Simulation summary

compound  case  method  remark  ¹⁷O quadrupolar coupling constant C_Q [MHz]
amorphous InGaZnO4 (cooled at 270 K/ps)  O atom (bonded to 2 In and 1 Ga; 3.06 Å from the defect) at an O vacancy holding one H (charge -1; as H on metal; the missing O was bonded to 2 In, 1 Ga and 1 Zn; nearest metals In at 1.9 Å, Ga at 1.9 Å, Zn at 2.0 Å, In at 2.7 Å and Ga at 3.6 Å)  LAK on r2SCAN geometries  such values missed their lab check; a learned potential made the glass; it may ionize in a larger cell; metals trap two of the electrons, and in HSE06 such forms are almost never as stable as charge +1  5.35